| compound | symmetry | case | functional | remark | ionisation energy I at the semilocal level [eV] | electron affinity Eea calculated with a semilocal XC functional [eV] |
|---|---|---|---|---|---|---|
| In1 Nb3 O9(10-2) | P2_1/m, No. 11 | - | r2SCAN+rVV10 | about 0.4 eV less on a face of like energy; the crystal distorts in a learned potential | 7.90 | 4.85 |
| Ba4 S5 Sn1(0001) | R-3m, No. 166 | - | r2SCAN+rVV10 | the crystal distorts in a learned potential | 5.10 | 3.50 |
| antifluorite magnesium germanide(111) | Fm-3m, No. 225 | - | r2SCAN+rVV10 | - | 3.27 | 2.87 |
| Ag2 Cd1 S4 Si1(010) | Pc, No. 7 | atoms: as cut | r2SCAN+rVV10 | - | 5.32 | 3.46 |
| Ba1 Ca1 Pb1(010) | Pnma, No. 62 | - | r2SCAN+rVV10 | - | 3.29 | 2.81 |
| CaY2O4 | Pnma | (001) surface, against: GaN | r2SCAN meta-GGA | - | 6.08 | 1.82 |
| MgTeO4 | P21/c | (011) surface | r2SCAN+rVV10 | - | 8.27 | 5.82 |
| H18 N6 S7 Sb4 Zn1(001) | P-1, No. 2 | atoms: as cut | r2SCAN+rVV10 | - | 5.79 | 3.74 |
| B3 beryllium telluride(110) | - | - | r2SCAN+rVV10 | - | 5.43 | 3.14 |
| Cu2 S3 Si1 Te1 Zn1(1-11) | P1, No. 1 | - | r2SCAN+rVV10 | - | 5.40 | 3.78 |
| Bi4 Fe3 Mn1 O12(120) | P1, No. 1 | - | r2SCAN+rVV10 | from the mean of two unlike faces | 5.15 | 4.38 |
| Cd1 Se4 Zn3(110) | I-42m, No. 121 | - | r2SCAN+rVV10 | - | 5.95 | 4.37 |
| RbGe3As3 | Pnma | (010) surface, atoms: as cut | r2SCAN+rVV10 | - | 4.61 | 3.66 |
| As1 B1 Ba3 O3(11-28) | P6_3/mmc, No. 194 | - | r2SCAN+rVV10 | - | 3.00 | 1.24 |
| chalcopyrite copper aluminum disulfide(110) | - | atoms: as cut | r2SCAN+rVV10 | - | 4.95 | 2.72 |
| La2GaN3 | C2/c | (010) surface, atoms: as cut | r2SCAN+rVV10 | - | 2.48 | 0.41 |
| NaAlMo2O8 | C2/c | (001) surface, atoms: as cut, against: CdTe | r2SCAN+rVV10 | - | 6.77 | 2.53 |
| Ba1 O6 Pb1 Ti2(100) | Amm2, No. 38 | - | r2SCAN meta-GGA | from the mean of two faces 2.4 eV apart | 4.88 | 2.61 |
| RaCa3Ti4O12 | I4mm | (110) surface | r2SCAN+rVV10 | from the mean of two unlike faces; the crystal distorts in a learned potential | 6.41 | 3.82 |
| Ca1 O3 Sn2(010) | Pnma, No. 62 | - | r2SCAN+rVV10 | - | 4.97 | 3.29 |
| AuSc3O6 | P-1 | (001) surface | r2SCAN meta-GGA | - | 7.04 | 4.76 |
| F5 K2 Pd1(111) | P4/mmm, No. 123 | - | r2SCAN+rVV10 | - | 6.10 | 4.99 |
| Bi4 O7(102) | P-1, No. 2 | against: water | r2SCAN+rVV10 | - | 6.23 | 4.73 |
| Zn2GeO4 | P4122 | (001) surface, against: GaN | r2SCAN meta-GGA | - | 6.43 | 4.01 |